First-principles data

GaAu₂Mg (#194) / r2SCAN meta-GGA / energy of the highest-frequency phonon mode 28 meV
La2Cu2GeSi (P-6m2) / r2SCAN meta-GGA / energy of the highest-frequency phonon mode 38 meV
Ni₄TbSi (#65) / r2SCAN meta-GGA / energy of the highest-frequency phonon mode 50 meV
Ga₁₆Ni₇Ti₆ (#225) / r2SCAN meta-GGA / energy of the highest-frequency phonon mode 39 meV
La3SnTe2 (Immm) / r2SCAN meta-GGA / energy of the highest-frequency phonon mode 18 meV
ScAlN2 (Pmc21), holes / PBEsol on HSE06 bands / energy of the highest-frequency phonon mode 107 meV
rock-salt YP / r2SCAN meta-GGA / energy of the highest-frequency phonon mode 41 meV
half-Heusler MgNiSb (F-43m) / r2SCAN meta-GGA / energy of the highest-frequency phonon mode 33 meV
Ni₂LaAsN (#63) / r2SCAN meta-GGA / energy of the highest-frequency phonon mode 65 meV
V5SiB2 (I4/mcm) / r2SCAN meta-GGA / energy of the highest-frequency phonon mode 80 meV
AuLaSb₂ (#129) / r2SCAN meta-GGA / energy of the highest-frequency phonon mode 19 meV
YZn3Si (I4mm) / r2SCAN meta-GGA / energy of the highest-frequency phonon mode 46 meV